According to r2SCAN, Ti2RuIr2Ge2 (R3m) has an energy of formation of -0.8 eV per atom. According to band alignment in G0W0 (on r2SCAN's bands), the monoclinic GeAs2O7 (100) surface (P2_1/c) (atoms: as cut) has an ionisation energy by G0W0 of 10.58 eV and an electron affinity by G0W0 of 4.58 eV. At the r2SCAN level, the monoclinic Al2SiO5 (11-2) surface (C2/m) shows a surface energy of 0.8 J/m². According to r2SCAN, TiVCoHg (P4/nmm) has a mean surface energy of the equilibrium shape of 1.14 J/m², a share of the equilibrium shape on its main form of face of 52 %, a flatness of the equilibrium shape of 2.2, an elongation of the equilibrium shape of 1, a sphericity of the equilibrium shape of 0.82 and a formation energy of a 5 nm particle of 0.054 eV per atom. According to r2SCAN, rhombohedral Nd5NSe4 (R-3m) (remark: 4f moments left out) has a net moment of 0.0 μB per atom. At the r2SCAN level, orthorhombic La7Sc (Cmmm) shows a density of 5.86 g/cm³, a cohesive energy of 3.91 eV/atom and a states at Fermi level of 1.30 per eV per atom. At the r2SCAN+rVV10 level, the tetragonal CsKAl6O4N4 (001) surface (P-42_1m) shows an ionization potential of 1.4 eV. According to r2SCAN, KNb2O5 (Pnma) has an energy of formation of -2.7 eV per atom.